Simulation summary

Crystal	System	Method	Remark	Result
disordered RuO2 layer on Ru(0001), with 3.8 OH per nm² (a model of ruthenium's native oxide)	reaction O-H* + Hf(NMe2)4 → O-Hf(NMe2)3* + HNMe2 (Hf(NMe2)4 = tetrakis(dimethylamido)hafnium) at a full inhibitor layer of bis(dimethylamino)dimethylsilane (bound by SiMe2(NMe2)2 + H* → SiC4H12N* + C2H7N; 1.9 per nm²), less one molecule per cell,, 1.57 nm² cell	r2SCAN+rVV10	not checked against measurements; one patch of a glass that a learned potential made	reaction energy including product desorption, relative to the separated reactants -2.44 eV
amorphous MoO₃ with 4.1 OH/nm² (model of the native oxide on Mo)	reaction O-H* + MoO2Cl2 → O-MoO2Cl* + HCl at a full inhibitor layer of ethanol (bound by EtOH + OH* → C2H5O* + H2O; 3.4 per nm²), less one molecule per cell,, 1.46 nm² of surface per supercell	r2SCAN+rVV10	not checked against measurements; a structure isn't fully relaxed; one patch of a glass that a learned potential made	reaction energy including product desorption, relative to the separated reactants -0.04 eV
bare copper(111)	reaction [C7H7N]H* + Ru(EtCp)2 → [C7H7N]Ru(EtCp)* + EtCpH (Ru(EtCp)2 = bis(ethylcyclopentadienyl)ruthenium) at a full inhibitor layer of p-toluidine (bound by toluidine → C7H8N* + ½ H2; 4.0 per nm²), less one molecule per cell,, 1.48 nm² of surface per supercell	r2SCAN+rVV10	not checked against measurements	reaction energy including product desorption, relative to the separated reactants 0.08 eV
bare W(110)	reaction AlMe3 → C3H8Al* + H* (by C-H scission; AlMe3 = trimethylaluminium) at a full inhibitor layer of butanethiol (bound by BuSH → C4H9S* + ½ H2; 6.1 per nm²), less one molecule per cell,, 1.48 nm² cell	optB88-vdW//r2SCAN+rVV10	not checked against measurements; other bonds change too; the inhibitors move aside, over an unknown barrier; the reference layer relaxed to a lower form	ΔE_rxn (separated reactants → adsorbed products) -1.05 eV
clean (100)-oriented TiN surface	reaction Mo(CO)6 → Mo(CO)5* + CO* at a full inhibitor layer of aniline (bound by aniline → C6H6N* + ½ H2; 4.5 per nm²), less one molecule per cell,, 1.78 nm² of surface per supercell	rev-vdW-DF2//r2SCAN+rVV10	not checked against measurements	ΔE_rxn (separated reactants → adsorbed products) 0.58 eV
bare Ru(0001)	reaction C5H14NSi* → CH2* + C4H12NSi* at a full inhibitor layer of (dimethylamino)trimethylsilane (bound by SiMe3(NMe2) → SiC5H14N* + ½ H2; 1.9 per nm²), 1.57 nm² cell	r2SCAN+rVV10	this method missed its lab check on layers' densities and losses; the products may lie far above their lowest places	reaction energy with products adsorbed -0.25 eV
hydroxylated m-HfO₂(-111) (2.3 terminal OH/nm², 2.3 bridging OH/nm²)	reaction O-[C3H9Si]* + Hf(NMe2)4 → O-Hf(NMe2)3* + [C3H9Si]NMe2 (Hf(NMe2)4 = tetrakis(dimethylamido)hafnium) at a full inhibitor layer of (dimethylamino)trimethylsilane (bound by SiMe3(NMe2) + H* → SiC3H9* + C2H7N; 3.1 per nm²), less one molecule per cell,, 1.31 nm² of surface per supercell	r2SCAN+rVV10	not checked against measurements; the reference layer relaxed to a lower form	ΔE_rxn (separated reactants → adsorbed products) -0.27 eV; reaction energy including product desorption, relative to the separated reactants -1.88 eV
a-SiO₂ with a surface OH coverage of 4.1 per nm²	reaction CoCp(CO)2 → Co(C5H5)(CO)* + CO (CoCp(CO)2 = dicarbonyl(cyclopentadienyl)cobalt) at a full inhibitor layer of (dimethylamino)trimethylsilane (bound by SiMe3(NMe2) + H* → SiC3H9* + C2H7N; 2.8 per nm²), less one molecule per cell,, 1.45 nm² of surface per supercell	r2SCAN+rVV10	not checked against measurements; one patch of a glass that a learned potential made; the slab has a lower form	ΔE_rxn (separated reactants → adsorbed products) 1.55 eV; reaction energy including product desorption, relative to the separated reactants 1.55 eV
amorphous Si₃N₄, surface groups: 4.3 NH₂/nm² + 4.3 NH/nm²	reaction N-H* + MoO2Cl2 → N-MoO2Cl* + HCl at a full inhibitor layer of octylphosphonic acid (bound by OctPO3H2 + NH2* → PC8H18O3* + NH3; 4.3 per nm²), 1.16 nm² of surface per supercell	optB88-vdW//r2SCAN+rVV10	not checked against measurements; its edge-sharing tetrahedra may be unusually reactive; one patch of a glass that a learned potential made; other bonds change too; the slab has a lower form	reaction energy including product desorption, relative to the separated reactants 0.73 eV
molybdenum (110) surface with an ordered (2×1) oxygen adlayer in three-fold hollows at half-monolayer coverage	reaction MoO2Cl2 → MoOCl2* + O*, 1.12 nm² of surface per supercell	rev-vdW-DF2//r2SCAN+rVV10	not checked against measurements	ΔE_rxn (separated reactants → adsorbed products) -2.25 eV
Si0.5Ge0.5(100), with OH on each dimer's Si and H on its Ge, on alternate sides of the row	reaction MoO2Cl2 → MoO2Cl* + Cl* (opening one of the surface's Si-Ge bonds), 1.22 nm² cell	rev-vdW-DF2//r2SCAN+rVV10	not checked against measurements; a structure isn't fully relaxed; its electronic state is in doubt; one random arrangement of the alloy; other bonds change too	ΔE_rxn (separated reactants → adsorbed products) -0.71 eV
bare rhodium(111)	reaction MoO2Cl2 → MoOCl2* + O*, 0.99 nm² of surface per supercell	rev-vdW-DF2//r2SCAN+rVV10	not checked against measurements; its electronic state is in doubt; r2SCAN+rVV10's magnetism here may be an artefact	ΔE_rxn (separated reactants → adsorbed products) -1.46 eV